Simulation summary

When SiAsCl in #58 is calculated with r2SCAN+D4, the mean electron mass is 0.36 m_e.
When CsCrBr3 in #15 is calculated with r2SCAN+rVV10, the mean electron mass is 4.04 m_e.
When LiNb3I8 in #156 is calculated with r2SCAN+D4, the mean electron mass is 14.46 m_e.
We ran r2SCAN on Pb4Al2O7 in #164 and found that its mean electron mass is 0.49 m_e.
We ran r2SCAN+rVV10 on Cs2ZrO3 in #63 and found that its mean electron mass is 0.92 m_e.
We ran r2SCAN+rVV10 on LiMnSb in P63mc and found that its mean electron mass is 0.69 m_e.
In experiments on SrO (Fm-3m), the electron mass is 0.77 m_e (polaron, Hall mobility). We ran r2SCAN on rock-salt SrO in #225 and found that its mean electron mass is 0.52 m_e.
We ran r2SCAN+rVV10 on CuCd2InSe4 in #121 and found that its mean electron mass is 0.06 m_e.
We ran r2SCAN on La2FePdO6 in C2/m and found that its mean electron mass is 0.77 m_e.
We ran r2SCAN+rVV10 on TlAlS2 in #140 and found that its mean electron mass is 0.26 m_e.
When K2P3 in Fmmm is calculated with r2SCAN, the mean electron mass is 0.66 m_e.
When AgAlP2S6 in #5 is calculated with r2SCAN, the mean electron mass is 0.46 m_e.
When KSn2Br5 in #140 is calculated with r2SCAN, the mean electron mass is 0.45 m_e.
We ran r2SCAN on Cu9Ga13S24 in #81 and found that its mean electron mass is 0.23 m_e.
We ran r2SCAN+rVV10 on SrZrN2 in #166 and found that its mean electron mass is 0.29 m_e.
We ran r2SCAN on GaAl4Sb5O20 in #109 and found that its mean electron mass is 0.32 m_e.
When CdGeP2 chalcopyrite is calculated with r2SCAN, the mean electron mass is 0.11 m_e.
We ran r2SCAN on Li2O2 in P-62m and found that its mean electron mass is 0.80 m_e.
When WMo2Te6 in #187 is calculated with r2SCAN, the mean electron mass is 0.55 m_e.
When Rb2SnO3 in #36 is calculated with r2SCAN, the mean electron mass is 0.42 m_e.
When Zr2Ni2GaSb in P-4m2 is calculated with r2SCAN+rVV10, the mean electron mass is 0.70 m_e.
When pyrochlore Mn2In2O7 is calculated with r2SCAN, the mean electron mass is 0.42 m_e.
When KLi2Sb in #59 is calculated with r2SCAN, the mean electron mass is 0.33 m_e.
We ran r2SCAN+rVV10 on In3ICl2 in C2/m and found that its mean electron mass is 0.32 m_e.
When KCaI3 in #161 is calculated with r2SCAN+rVV10, the mean electron mass is 1.25 m_e.
When Li8CuN3 in #191 is calculated with r2SCAN+rVV10, the mean electron mass is 0.29 m_e.
We ran r2SCAN on CaMg2N2 in #164 and found that its mean electron mass is 0.26 m_e.
When KHf2N3 in #139 is calculated with PBE, the mean electron mass is 0.32 m_e.
When HgIn2Se4 in #7 is calculated with r2SCAN+rVV10, the mean electron mass is 0.12 m_e.
When CaCN2 in #166 is calculated with r2SCAN+rVV10, the mean electron mass is 0.60 m_e.
We ran r2SCAN+D4 on Cd2SeCl2 in #164 and found that its mean electron mass is 0.36 m_e.
We ran r2SCAN+rVV10 on PbAlI5 in I-4 and found that its mean electron mass is 0.24 m_e.